DFT results

| formula | symmetry | system | theory | remark | result |
|---|---|---|---|---|---|
| interstitial C near the interface of amorphous HfO2 on amorphous InGaZn4O7 | - | 4.5 Å into the amorphous InGaZn4O7 from interface 2, bonded to 3 O at charge +4, bonded to 1 Ga + 2 O at charge +2, Fermi level at the VBM of amorphous InGaZn4O7, against graphite | DFT (r2SCAN) | one site in one model; includes a wider rearrangement of the stack; the defect moves or rebonds away from this site; not converged with the cell's size; not checked against measurements | formation energy of the defect with charge q = +3 -2.48 eV |
| surface reaction Ru(dmpd)2* -> Ru(CH$_3$C(CH$_2$)CHC(CH$_2$)CH$_2$)(dmpd)* + H* over the (10$\bar{1}$5) facet of Ru precovered with 5.9 CO per nm² | - | 1.69 nm² cell, dmpd: 2,4-dimethylpentadienyl | harmonic transition-state theory on RPBE//rev-vdW-DF2 | any barrier to entering the layer is left out; may be too fast, as any rise to the separated fragments isn't counted | log10 of the reactive sticking probability at 300 °C, assuming no blocking by the layer -20.0 |
| OH/H$_2$O-terminated GaN(0001) (3:1, one adsorbate on each top Ga atom) | - | surface O atom (bonded to 2 H and Ga; donating 2 H bonds to O; level with the adsorbate-free surface's top heavy atom; one of 2 alike) beside reacted MoF6 (turned into F6MoO (with O from the slab, on Ga)), coverage 0.95 × 10¹⁴ cm⁻² | r2SCAN ΔSCF on r2SCAN+rVV10 geometries | its lab check passed, but had no case like this; the slab has an unscreened polarization field; the surface is metastable, as it has a lower form; the slab's own field lowers the top's lines by roughly 0.2 eV against the substrate's; other products may be lower | O 1s core-level binding energy (CLBE, from the surface's pre-adsorption vacuum level, aligned to one measured peak) 537.83 eV |
| amorphous In-Ga-Zn oxide (In:Ga:Zn = 10:1:1) | - | In atom (with a share of the trapped electrons; neighbours O at 2.04, 2.17, 2.27, 2.39 and 2.56 Å; nearest metal Ga at 2.90 Å; 1.94 Å from the defect) at an O vacancy (charge 0; the missing O was bonded to 3 In and 1 Ga; nearest metals Ga at 1.7 Å, In at 1.9 Å, In at 2.4 Å, In at 2.9 Å and In at 3.5 Å) | HSE06 ΔSCF on r2SCAN geometries | not checked against measurements; a learned potential made the glass | In 3d core-level binding energy shift relative to the In average in the defect-free film -0.29 eV |
| β-Ga2O3 (C2/m) with V on 4.17% of the Ga sites (1.6×10²¹ cm⁻³) | - | periodic array of neutral dopants, site beside 6 O, at the undoped r2SCAN lattice, site symmetry m, no spin-orbit coupling | HSE06 on r2SCAN geometries | not checked against measurements | mean energy of the lowest V d resonance in the majority spin channel of the conduction band relative to the VBM 5.19 eV; bottom of the lowest-lying majority-spin vanadium d band in the conduction band above the valence-band edge 5.13 eV; top of the lowest V d level for majority spin inside the conduction band, VBM-referenced 5.20 eV; degree of filling of the lowest majority-spin vanadium d impurity level in the conduction band 0.0 %; V site-projected fraction of the lowest majority-channel V d-like CB state 77 % |
| bare Ir(111) | - | band of the symmetric C-H stretch of CH3 bonded to Si (3 modes per cell) at the reacting site before the step SiMe3* → SiMe2* + Me* (earlier: SiMe3(NMe2) dissociates at its bond to NMe2), 1.0 nm² cell | DFT (PBEsol) | not checked against measurements | IR band intensity per simulation cell (electric field along the surface normal) 7.1 km/mol |
| NbB$_2$ | P6/mmm, hexagonal | vanadium substituting for Nb | optB86b-vdW on r2SCAN geometries | not checked against measurements | defect formation energy of dissolved V, chemical potentials fixed by bulk V and bulk Nb 0.22 eV |
| gas-phase insertion MoHCp(CO)3 + SiH2 → Mo(SiH3)Cp(CO)3 | - | - | transition-state theory with Eckart tunneling on PBE0-D3(BJ)//ωB97X-D3(BJ) | the same calculation in ωB97M-V missed its lab check on rates; a lower saddle may exist; one step's saddle wasn't found in DFT; overstated, as the saddle lies below the reactants; may be far slower at low pressure | log10(k$_∞$/cm³ molecule⁻¹ s⁻¹) at 100 °C -9.4; log10(k$_∞$/cm³ molecule⁻¹ s⁻¹) at 200 °C -9.3; log10(k$_∞$/cm³ molecule⁻¹ s⁻¹) at 300 °C -9.3; log10(k$_∞$/cm³ molecule⁻¹ s⁻¹) at 400 °C -9.2 |